- reaction CH3CH(CH3)NC(CH3)(O)NCH(CH3)CH3* → iPr-amd* + O* on Cu(111), iPr-amd: N,N'-diisopropylacetamidinate: optB88-vdW//rev-vdW-DF2 (remark: not checked against measurements) reaction energy (each species adsorbed separately) -1.36 eV
- H2 on p(2×1)-O/W(110), 0.5 ML O in threefold hollows, coverage 0.88 per nm², reacted: split into 2 × H (on W), 1 H-H bond opened: vdW-DF2 (remark: not checked against measurements; other products may be lower) reactive adsorption energy from the gas (negative if exothermic) -0.39 eV
- decomposition of surface-bound CH3CH2NHCH3 to surface-bound CH3NHCH2CH2 and hydrogen adatom on Ni(111): r2SCAN+rVV10//rev-vdW-DF2 (remark: the same calculation in rev-vdW-DF2 missed its lab check) activation barrier from the adsorbed reactant 0.74 eV, energy of the transition state relative to the gas-phase reactant -0.60 eV
- wurtzite Ga0.75Sc0.25N doped with 8.33% B on the cation sites, stress-free, Ga32Sc12B4N48 SQS supercell, one configuration: DFT-LDA (remark: the same calculation in r2SCAN+rVV10 missed its lab check) optical permittivity perpendicular to c 6.10, optical permittivity along c 6.28
- O at the Σ5 (001) twist grain boundary in fcc Rh, substituting for Rh, 1.38 solute atoms per nm²: LAK + Landauer transport (remark: the same calculation in r2SCAN missed its lab check on pure metals' clean boundaries; the solute changed the boundary's structure; may not be converged) specific resistance added to the clean boundary's 0.050 fΩ m², specific resistance 0.426 fΩ m², mean electron reflection probability 50.5 %, Landauer conductance per area 1.187 ×10¹⁵ S/m²
- chlorinated (-111) facet of m-HfO2 carrying 9.2 Cl per square nanometre, reaction Hf* + 4 Cl* + 3 HCOOH(g) → Hf vacancy + HfCl(HCOO)3(g) + 3 HCl(g) at a top Hf atom (originally bonded to 4 O and 3 Cl), surface unit cell of 1.31 nm²: RPBE//r2SCAN+rVV10 (remark: r2SCAN+rVV10 missed its lab check on which materials etch; includes the strain of a crowded layer; may include a rearrangement of the surface) overall reaction energy per atom removed -1.85 eV
- amorphous Ga-Zn-O with Ga:Zn = 1:1, O atom (bonded to 2 Ga and 2 Zn; 2.66 Å from the defect) at an O vacancy holding one H (charge -1; as H on metal; the missing O was bonded to 2 Ga and 2 Zn; nearest metals Ga at 1.3 Å, Zn at 1.8 Å, Zn at 2.1 Å, Zn at 3.2 Å and Zn at 3.4 Å): HSE06 on r2SCAN geometries (remark: such values missed their lab check; a learned potential made the glass; metals trap two of the electrons, and in HSE06 such forms are almost never as stable as charge +1) quadrupole coupling C_Q of ¹⁷O 2.80 MHz
- amorphous phase of In-Ga-Zn-O with 2:1:3 cation stoichiometry, O atom (bonded to 1 In and 3 Zn; 2.93 Å from the defect) at interstitial H (charge -1; as H on metal; nearest metals Zn at 1.7 Å, In at 2.0 Å, Zn at 3.0 Å, In at 3.0 Å and Zn at 3.5 Å): r²SCAN (remark: not checked against measurements; a learned potential made the glass; usually not the lowest form at this charge; without the cell's charged background, about 0.2 eV higher per unit of positive charge; with the core hole its sign may differ) initial-state O 1s binding-energy shift (relative to its element's mean in the defect-free film) -0.05 eV, initial-state O 1s binding-energy shift (relative to the same atom without the defect) -0.11 eV
- appearance of F⁺ from gaseous WOF2 under electron impact (co-products: WOF + 2 e⁻): r2SCAN-D4//ωB97X-D3(BJ) (remark: not checked against measurements) thermochemical threshold energy at 0 K 23.63 eV
- three-coordinated Si defect (2 × N, 1 × O neighbors) near the interface of Si(001) with Si2N2O, 3.4 Å into the amorphous Si2N2O from interface 2, total charge 0, reaction: Si-H + HF → Si-F + H2: HISS (remark: one path at one site in one model; not checked against measurements) energy of the transition state relative to the neutral passivated site alone and HF in the gas 1.90 eV, energy of the final state relative to the neutral passivated site alone and HF in the gas -0.54 eV, reaction energy from separated reactants to separated products -0.81 eV
- amorphous phase of In-Ga-Zn-O with 1:3:6 cation stoichiometry, O atom (bonded to 1 In, 1 Ga and 1 Zn; 3.62 Å from the defect) at interstitial H (charge +1; as a hydroxyl; nearest metals Zn at 2.5 Å, In at 2.5 Å, Zn at 2.8 Å, In at 2.8 Å and Zn at 2.8 Å): r²SCAN (remark: such values missed their lab check; a learned potential made the glass) quadrupole coupling C_Q of ¹⁷O 4.06 MHz, field-gradient asymmetry η 0.70
- the reaction AlH2(Me-amd)* → AlH(Me-amd)* + H* on Al-terminated θ-CuAl2(001), Me-amd: N,N'-dimethylacetamidinate: optB88-vdW//rev-vdW-DF2 (remark: the same calculation in rev-vdW-DF2 missed its lab check) activation barrier from the adsorbed reactant 0.66 eV, energy of the transition state relative to the gas-phase reactant -1.52 eV